Task: estimate the r²SCAN result for an Au substitutional (Au_Sb) in rhombohedral antimony (3.12% Au).
Answer: lattice constant a 4.298 Å, lattice constant c 11.57 Å, mean distance from the doped site to its 6 nearest neighbours 2.982 Å and change in volume per atom -2.328 %